RbPdIO6 in P312 was studied in r2SCAN, where its energy separation between the two highest valence bands equals 0.23 eV.

Within r²SCAN with spin–orbit coupling, RaSr2OsO6(O2) in P2/m is found to have a valence-band spin splitting of 0.00 meV, a valence-band spin-splitting strength α_v of 0.00 eV Å, a conduction-band spin splitting Δ_c of 0.00 meV and a linear spin-splitting coefficient of the conduction band of 0.00 eV Å.

Within r²SCAN+U, Bi2FeGaO6 in Cm is found to have an energy above the convex hull of 21 meV/atom, a theoretical density of 7.97 g/cc and a DFT+SOC formation energy of -1.549 eV per atom.

difluorophenol in P212121 was studied in r²SCAN+rVV10, where its stiffness coefficient c44 equals 9.8 GPa, its stiffness coefficient c55 equals 7.0 GPa and its stiffness coefficient c66 equals 9.4 GPa.

Within r²SCAN+U+rVV10, ZnCoCl4 in C2221 is found to have a theoretical bandgap energy of 3.44 eV.

Within r2SCAN, CaAsP2 in P-1 is found to have a K_0 of 52 GPa.

ScIr4Zn8 in I4/mmm was studied in r2SCAN, where its Bader volume averaged over Sc sites equals 11.9 Å^3, its Bader volume averaged over Ir sites equals 20.5 Å^3 and its Bader volume averaged over Zn sites equals 13.1 Å^3.

Within r2SCAN, KHgBC3N3Cl in P21/c is found to have a mean net atomic charge of K from Bader analysis of 0.90 e, a mean net atomic charge of Hg from Bader analysis of 0.44 e, a mean net atomic charge of B from Bader analysis of 1.76 e, a mean net atomic charge of C from Bader analysis of 0.53 e, a mean net atomic charge of N from Bader analysis of -1.37 e and a mean net atomic charge of Cl from Bader analysis of -0.58 e.